- gas-phase ion-pair formation e⁻ + InMe(NH3) → InMe⁻ + NH3⁺ + e⁻: ωB97M-V//ωB97X-D3(BJ) (remark: not checked against measurements) thermochemical threshold at 0 K 10.34 eV
- gas-phase reaction e + MoHF4 → MoF4 + H⁺ + 2e: r2SCAN-D4//ωB97X-D3(BJ) (remark: not checked against measurements) thermochemical threshold at 0 K 15.54 eV
- gas-phase ion-pair formation e⁻ + Co(C2Me2)(CO)(NO) → Co(C2Me2)(CO)⁺ + NO⁻ + e⁻, C2Me2: 2-butyne: r2SCAN-D4//ωB97X-D3(BJ) (remark: not checked against measurements) thermochemical threshold at 0 K 9.02 eV
- gas-phase reaction e + ZrF(OH)2 → OH⁺ + ZrF(OH) + 2e: r2SCAN-D4//ωB97X-D3(BJ) (remark: not checked against measurements; a ground state's spin is unsure) thermochemical threshold at 0 K 18.60 eV
- the gas-phase dissociative ionization e⁻ + Ru(CNMe) → Ru⁺ + CNMe + 2 e⁻, CNMe: methyl isocyanide: B2GP-PLYP-D3(BJ)//ωB97X-D3(BJ) (remark: not checked against measurements; an atom's spin-orbit lowering may be too small) thermochemical threshold at 0 K 9.15 eV
- gas-phase dissociative ionization e⁻ + As(iPr)Cl2 → As(iPr)Cl⁺ + Cl + 2 e⁻: CCSD(T)//ωB97X-D3(BJ) (remark: not checked against measurements) thermochemical threshold at 0 K 11.28 eV
- the gas-phase dissociative ionization e⁻ + WCp(CO)2(NO) → WCp(CO)2 + NO⁺ + 2 e⁻: r2SCAN-D4//ωB97X-D3(BJ) (remark: not checked against measurements; a ground state's spin is unsure) thermochemical threshold at 0 K 14.09 eV
- gas-phase dissociative electron attachment e⁻ + SiF3(OSiMe3) → SiF2(OSiMe3) + F⁻: PBE0-D3(BJ)//ωB97X-D3(BJ) (remark: not checked against measurements) thermochemical threshold at 0 K 3.57 eV
- electron-induced heterolysis ZrO(OH)2 → ZrO(OH)⁺ + OH⁻ in the gas phase: CCSD(T)//ωB97X-D3(BJ) (remark: not checked against measurements) thermochemical threshold at 0 K 10.18 eV
- gas-phase dissociative electron attachment e⁻ + InMe3(NCMe) → InMe2(NCMe)⁻ (as loosely held pieces) + CH3, NCMe: acetonitrile: ωB97M-V//ωB97X-D3(BJ) (remark: not checked against measurements) thermochemical threshold at 0 K 1.55 eV
- gas-phase dissociative electron attachment e⁻ + Zr(OMe)4(CO) → Zr(OMe)3(CO) + OCH3⁻: r2SCAN-D4//ωB97X-D3(BJ) (remark: not checked against measurements) thermochemical threshold at 0 K 2.56 eV
- reaction IrO2Br2(g) + e⁻ → IrO2Br⁻(g) + Br(g): ωB97M-V//ωB97X-D3(BJ) (remark: not checked against measurements) thermochemical threshold at 0 K -1.94 eV
- gas-phase DI channel e⁻ + InH2(OH) → 2e⁻ + InH(OH)⁺ + H: B2GP-PLYP-D3(BJ)//ωB97X-D3(BJ) (remark: not checked against measurements) thermochemical threshold at 0 K 9.94 eV
- gas-phase reaction e + YOCl → YO + Cl⁺ + 2e: ωB97M-V//ωB97X-D3(BJ) (remark: not checked against measurements) thermochemical threshold at 0 K 17.77 eV
- gas-phase dissociative ionization e⁻ + Cu(allyl)2 → Cu(allyl) + allyl⁺ + 2 e⁻: r2SCAN-D4//ωB97X-D3(BJ) (remark: not checked against measurements) thermochemical threshold at 0 K 10.10 eV
- gas-phase dissociative ionization e⁻ + Rh(Me-amd) → Rh⁺ + Me-amd + 2 e⁻, Me-amd: N,N'-dimethylacetamidinato: r2SCAN-D4//ωB97X-D3(BJ) (remark: not checked against measurements; a ground state's spin is unsure; an atom's spin-orbit lowering may be too small) thermochemical threshold at 0 K 10.52 eV
- gas-phase dissociative ionization e⁻ + GaMe(iBu) → Ga(iBu)⁺ + CH3 + 2 e⁻: B2GP-PLYP-D3(BJ)//ωB97X-D3(BJ) (remark: not checked against measurements) thermochemical threshold at 0 K 8.59 eV
- gas-phase dissociative ionization e⁻ + SnMe(NH2)3 → SnMe(NH2)2 + NH2⁺ + 2 e⁻: r2SCAN-D4//ωB97X-D3(BJ) (remark: not checked against measurements) thermochemical threshold at 0 K 13.94 eV
- gas-phase dipolar dissociation e⁻ + Mo(C2H4)(CO)2 → Mo(C2H4)(CO)⁻ + CO⁺ + e⁻: ωB97M-V//ωB97X-D3(BJ) (remark: not checked against measurements; a ground state's spin is unsure) thermochemical threshold at 0 K 15.45 eV
- gas-phase dissociative ionization e⁻ + AlMe2(O2CH) → AlMe(O2CH)⁺ + CH3 + 2 e⁻: r2SCAN-D4//ωB97X-D3(BJ) (remark: not checked against measurements) thermochemical threshold at 0 K 9.87 eV
- gas-phase dissociative electron attachment e⁻ + CH2SiMe3 → CH3Si(CH)(CH3)2⁻ + H, parent molecule: trimethylsilylmethyl radical: CCSD(T)//ωB97X-D3(BJ) (remark: not checked against measurements) thermochemical threshold at 0 K 3.43 eV
- the gas-phase dissociative electron attachment e⁻ + PhCOOH → Ph⁻ + HOCO, parent molecule: benzoic acid: B2GP-PLYP-D3(BJ)//ωB97X-D3(BJ) (remark: not checked against measurements) thermochemical threshold at 0 K 3.56 eV
- the gas-phase ion-pair formation e⁻ + CaH2 → CaH⁺ + H⁻ + e⁻: CCSD(T)//ωB97X-D3(BJ) (remark: not checked against measurements) thermochemical threshold at 0 K 7.54 eV
- gas-phase dissociative electron attachment e⁻ + Al(dmae) → Al⁻ + dmae, dmae: 2-dimethylaminoethoxo: B2GP-PLYP-D3(BJ)//ωB97X-D3(BJ) (remark: not checked against measurements) thermochemical threshold at 0 K 5.08 eV